Simulation summary

Within G0W0@r²SCAN, Rh4SnSb12 (space group Im-3) is found to have a lifetime of electrons at 2 eV by G0W0 of 10.7 fs, an inelastic mean free path of electrons at 2 eV by G0W0 of 6.7 nm, an inelastic mean free path of electrons at 5 eV by G0W0 of 1.2 nm, a lifetime of holes at 2 eV by G0W0 of 16.1 fs and an inelastic mean free path of holes at 2 eV by G0W0 of 3.7 nm.
Within G0W0@r²SCAN, Co₃Nb₂Ge (space group P6₃/mmc, no. 194) is found to have a lifetime of electrons at 2 eV by G0W0 of 4.3 fs, an inelastic mean free path of electrons at 2 eV by G0W0 of 1.5 nm, an inelastic mean free path of electrons at 5 eV by G0W0 of 0.6 nm, a lifetime of holes at 2 eV by G0W0 of 4.4 fs and an inelastic mean free path of holes at 2 eV by G0W0 of 0.7 nm.
Within G0W0@r²SCAN, Ni₂Se₃ (space group P3̄1c, no. 163) is found to have a lifetime of electrons at 2 eV by G0W0 of 2.3 fs, an inelastic mean free path of electrons at 2 eV by G0W0 of 0.6 nm, an inelastic mean free path of electrons at 5 eV by G0W0 of 1.5 nm, a lifetime of holes at 2 eV by G0W0 of 4.7 fs and an inelastic mean free path of holes at 2 eV by G0W0 of 0.4 nm.
Cu₂PSe₄ (space group I4̄2m, no. 121) was studied in G0W0@r²SCAN, where its lifetime of electrons at 2 eV by G0W0 equals 6.1 fs, its inelastic mean free path of electrons at 2 eV by G0W0 equals 1.1 nm, its inelastic mean free path of electrons at 5 eV by G0W0 equals 1.2 nm, its lifetime of holes at 2 eV by G0W0 equals 1.1 fs and its inelastic mean free path of holes at 2 eV by G0W0 equals 0.099 nm.
Within G0W0@r²SCAN, Zr3NbC4 (space group R-3m) is found to have a lifetime of electrons at 2 eV by G0W0 of 10.0 fs, an inelastic mean free path of electrons at 2 eV by G0W0 of 5.2 nm, an inelastic mean free path of electrons at 5 eV by G0W0 of 1.3 nm, a lifetime of holes at 2 eV by G0W0 of 15.2 fs and an inelastic mean free path of holes at 2 eV by G0W0 of 7.4 nm.
Within G0W0@r²SCAN, ThCu4Al8 (space group I4/mmm) is found to have a lifetime of electrons at 2 eV by G0W0 of 6.8 fs, an inelastic mean free path of electrons at 2 eV by G0W0 of 2.8 nm, an inelastic mean free path of electrons at 5 eV by G0W0 of 0.7 nm, a lifetime of holes at 2 eV by G0W0 of 14.3 fs and an inelastic mean free path of holes at 2 eV by G0W0 of 6.3 nm.
ZnAuPt₂ (space group P4/mmm, no. 123) was studied in G0W0@r²SCAN, where its lifetime of electrons at 2 eV by G0W0 equals 11.1 fs, its inelastic mean free path of electrons at 2 eV by G0W0 equals 12.2 nm, its inelastic mean free path of electrons at 5 eV by G0W0 equals 3.4 nm, its lifetime of holes at 2 eV by G0W0 equals 4.3 fs and its inelastic mean free path of holes at 2 eV by G0W0 equals 1.5 nm.
antiperovskite TlY₃C was studied in G0W0@r²SCAN, where its lifetime of electrons at 2 eV by G0W0 equals 8.5 fs, its inelastic mean free path of electrons at 2 eV by G0W0 equals 2.0 nm, its inelastic mean free path of electrons at 5 eV by G0W0 equals 0.6 nm, its lifetime of holes at 2 eV by G0W0 equals 5.4 fs and its inelastic mean free path of holes at 2 eV by G0W0 equals 2.8 nm.
Within G0W0@r²SCAN, Co₂KN₂ (space group I4/mcm, no. 140) (start: r²SCAN) is found to have a lifetime of electrons at 2 eV by G0W0 of 4.3 fs, an inelastic mean free path of electrons at 2 eV by G0W0 of 1.2 nm, a lifetime of holes at 2 eV by G0W0 of 2.1 fs, an inelastic mean free path of holes at 2 eV by G0W0 of 0.5 nm and an inelastic mean free path of electrons at 5 eV by G0W0 of 1.1 nm.
SnCuCa (space group Imm2, no. 44) was studied in G0W0@r²SCAN, where its lifetime of electrons at 2 eV by G0W0 equals 8.9 fs, its inelastic mean free path of electrons at 2 eV by G0W0 equals 3.05 nm, its inelastic mean free path of electrons at 5 eV by G0W0 equals 0.5 nm, its lifetime of holes at 2 eV by G0W0 equals 5.9 fs and its inelastic mean free path of holes at 2 eV by G0W0 equals 2.1 nm.
Within G0W0@r²SCAN, TlPd₅P (space group P4/mmm, no. 123) is found to have a lifetime of electrons at 2 eV by G0W0 of 11.8 fs, an inelastic mean free path of electrons at 2 eV by G0W0 of 8.2 nm, an inelastic mean free path of electrons at 5 eV by G0W0 of 2.0 nm, a lifetime of holes at 2 eV by G0W0 of 12.0 fs and an inelastic mean free path of holes at 2 eV by G0W0 of 2.3 nm.
Within G0W0@r²SCAN, RhSrP (space group P2₁3, no. 198) is found to have a lifetime of electrons at 2 eV by G0W0 of 8.4 fs, an inelastic mean free path of electrons at 2 eV by G0W0 of 2.1 nm, an inelastic mean free path of electrons at 5 eV by G0W0 of 0.7 nm, a lifetime of holes at 2 eV by G0W0 of 6.3 fs and an inelastic mean free path of holes at 2 eV by G0W0 of 0.6 nm.